DFT (r2SCAN) gives Hf4SnC2Bi (space group P-6m2) a mean net atomic charge of Hf from Bader analysis of 1.64 e, a mean net atomic charge of Sn from Bader analysis of -1.00 e, a mean net atomic charge of C from Bader analysis of -2.30 e and a mean net atomic charge of Bi from Bader analysis of -0.95 e. DFT (r2SCAN) gives CoNiZnGe (space group F-43m) a bulk modulus K of 169 GPa. DFT (r2SCAN) gives Zr6PtO (space group P-1) a ΔE_f of -1.0 eV atom⁻¹. DFT (r2SCAN) predicts that Ti3Ni4As4 (space group I-42m) has a hull distance of 0.0 meV per atom, an E_coh of 4.78 eV atom⁻¹ and a crystal density of 6.56 g/cc. r2SCAN+rVV10 predicts that Na2PbBr4 (space group Cmmm) has a B/G ratio of 1.72, a compressional wave velocity of 2.56 km s⁻¹, a S-wave velocity V_S of 1.46 km s⁻¹, an average sound velocity of 1.63 km s⁻¹, a Debye temperature (Θ_D) of 155 K and a minimal lattice thermal conductivity (k_min) of 0.31 W/m·K. DFT (r2SCAN) gives YPd4Sn (space group Pbam) a number of 4d electrons per yttrium atom in filled states of 1.8, an yttrium 4d band centre (filled states only, Fermi level at zero) of -2.86 eV, a number of 4d electrons per palladium atom in filled states of 9.4, a palladium 4d band centre (filled states only, Fermi level at zero) of -3.09 eV, a number of 5s electrons per tin atom in filled states of 1.3 and a tin 5s band centre (filled states only, Fermi level at zero) of -8.41 eV. DFT (r2SCAN) predicts that TaNb2Pd (space group P4mm) has a hyperbolic window width of 0.00 eV and an interband ε_2 averaged over 800–2500 nm of 50. r2SCAN+rVV10 predicts that Ba2Au3ZnSb4 (space group P-4m2) has a reflectance dip wavelength of 600 nm and a reflectance at the dip of 45 %.